Crystal  Case  Functional  Remark  Lower limit of log10 of the uptake rate on Cu(111) over that on HfO2 (250 °C)  Upper limit of log10 of the uptake rate on Cu(111) over that on HfO2 (250 °C)
pair of bare Cu(111) and, as its reference, amorphous HfO$_2$ with 6.7 OH/nm²  initial uptake of methoxo(methyl)bis(methylcyclopentadienyl)hafnium after the inhibitor butanethiol (100 Pa; a layer with a one-molecule gap in each cell wherever it stays), partial pressure of the precursor: 10 Pa  transition-state theory on optB88-vdW//r2SCAN+rVV10 (no better than guessing on published processes)  r2SCAN+rVV10 missed its lab check on sticking probabilities; first steps on ideal surfaces, not a film's selectivity; one patch of a glass that a learned potential made; the limits are for a further step that takes 1 s or no time; this approach missed its lab check on selectivity; uptake on Cu(111) is rough; uptake on HfO2 may be too low  -25.2  -23.5